Computed values

| Crystal | Space group | System | Functional | Result |
|---|---|---|---|---|
| Sr2GdMoO6 | P21/c | - | HSE06 | computed least direct gap 1.34 eV; density 6.18 g/cm³; energy above competing phases 17 meV/atom |
| C14H12O3N4 | No. 4 | - | r2SCAN+D4 | bulk modulus 18 GPa |
| ScZr5N6 | No. 12 | - | r2SCAN | formation energy -2.0 eV/atom |
| BaLa4Ag5 | No. 123 | - | revTPSS | density 7.33 g/cm³; states at Fermi level 1.03 per eV per atom |
| GaAlAsP | No. 160 | - | r2SCAN | density 3.89 g/cm³; energy above competing phases 15 meV/atom; cohesive energy 3.76 eV/atom |
| Bi2NiO6 | No. 136 | transition: Néel | HSE06 fit to orders | Curie-Weiss temperature by the fit to orders in HSE06 -31 K |
| BaSb2O6 | P-31m | - | GW (G0W0@r2SCAN) | computed band gap 5.7 eV |
| CrVO4-type VPO4 | Cmcm | - | spin-polarised G0W0@HSE06 (with PBEsol+U's spin-orbit coupling added) | splitting of the conduction edge between the spins by G0W0 from HSE06 with spin-orbit coupling 0.00 eV; band gap by G0W0 from HSE06 with spin-orbit coupling 4.29 eV; margin from the conduction edge up to the lowest empty d level by G0W0 from HSE06 with spin-orbit coupling 0.00 eV |
| C15H8O2NF3(1 0 0) surface | No. 9 | - | r2SCAN+rVV10 | surface energy 0.1 J/m2 |
| Sc3Ag4Al4 | No. 71 | - | r2SCAN | bulk modulus 93 GPa |
| ordered GaAs0.75P0.25 | No. 215 | - | r2SCAN+rVV10, harmonic | lowest optical phonon at Γ (negative if imaginary) by r2SCAN 83 cm⁻¹; highest phonon at Γ without the LO shift by r2SCAN 346 cm⁻¹; lowest phonon among the waves that double the cell (negative if imaginary) by r2SCAN 64 cm⁻¹; most imaginary phonon (negative, or 0 if there is none) by r2SCAN 0 cm⁻¹; top of the phonon spectrum by r2SCAN 361 cm⁻¹; mean phonon frequency by r2SCAN 200 cm⁻¹ |
| Na2SiP2 | No. 72 | - | r2SCAN | volume 22 Å³/atom |
| half-Heusler YPtSb | - | type: PbFCl | the relaxation of a second structure type (PBEsol) | change of volume to the PbFCl-type form -5.8 %; computed change of the functional's gap to the PbFCl-type form -0.35 eV |
| Sc6Ni2Rh | Immm | (110) surface, no spin | r2SCAN | surface energy 1.5 J/m2 |
| Bi2(SO3)2(SO4) | C2/c | - | derived from DFT (r2SCAN) | band gap of the r2SCAN run from which G0W0 starts 4.04 eV |
| Ba2MgFe2B2P4O18 | P1 | - | PBEsol+DMFT at 600 K, paramagnetic | largest instantaneous local moment along one axis by DMFT 3.89 μB; paramagnet's largest lasting local moment along one axis by DMFT 3.87 μB; gap of the paramagnet by DMFT 3.48 eV |